Simulation summary

Task: estimate the hybrid DFT (HSE06) result for YTiF6 (space group Fm-3m) (-1% biaxial strain in the (110) plane).
Answer: total magnetic moment per atom 0.12 Bohr magnetons per atom

Task: estimate the hybrid DFT (HSE06) result for AuSbO2 (space group R-3m) (-3% biaxial strain in the (0001) plane).
Answer: theoretical energy band gap 0.82 eV